NbTiB$_4$ (niobium titanium boride) [P6/mmm] by HSEsol+SOC → computed bandgap 0.00 eV
Hf$_4$C$_2$AsTe [P$\bar{6}$m2] by PBEsol → electron-phonon resistivity at 300 K 24.8 μΩ-cm
Al$_2$NP [P3m1] by vdW-DF3-opt1 → frequency of the lowest Γ-point optical mode (negative values denote imaginary frequencies) 146.4 1/cm
Ba$_2$SnO$_4$ (barium tin oxide) [Fddd] by PBEsol → B$_0$ 67 GPa
intermetallic ReAlSn [I4mm] by HSE06 → computed bandgap 0.94 eV
B$_2$Al$_4$AsSb$_5$ [P3m1], sheared by +2.25% between the [0001] and [1$\bar{1}$00] axes by PBEsol (remark: without LO-TO splitting) → top zone-centre optical mode 539 1/cm
AlB2-type TaB2 [P6/mmm] by PBEsol (remark: doubtful: two programs disagree under PBEsol) → electron-phonon resistivity at 300 K 9.5 μΩ-cm [expt.: resistivity 14 μΩ cm (298 K, probably sintered sample)]
RbSrAs (rubidium strontium arsenide) [P4/nmm] by r2SCAN → volume 39.7 A^3/atom
intermetallic MnAu$_2$Ga [Fm$\bar{3}$m], +2.4% uniaxial deformation along [110], cell otherwise fixed by PBEsol → magnetic moment 0.98 Bohr magnetons per atom
V$_3$WS$_6$Te$_2$ [P3m1] by PBEsol+DMFT → largest persistent d-electron local moment in the paramagnet 0.621 μB, maximum instantaneous local moment of a d shell 1.911 μB, quasiparticle mass enhancement 1.575
Ga2SeSTe [Cc, No. 9] by HSE06 → volume 27.9 A^3/atom
Na3TaSSe3 [R3m] by r2SCAN → computed bandgap 3.13 eV
Ga$_2$AlTe$_3$ (gallium aluminum telluride) [C2/m], -2.4% uniaxial deformation along [010] by rVV10 → volume 31.3 A^3/atom
intermetallic Nb$_3$Rh$_2$Pt [P4/mmm] by r²SCAN+SOC → DOS within ~0.2 eV of E$_F$ 0.810 states/eV per atom
NiPd [R-3m] by PBEsol (remark: without LO-TO splitting) → top zone-centre optical mode 284 1/cm
intermetallic MnRh$_2$Al$_3$ [P4/mmm] by MS1 → DOS within ~0.2 eV of E$_F$ 0.313 states/eV per atom, spin polarisation near the Fermi level -43.66 %, max. atomic spin moment m$_s$ 1.855 μB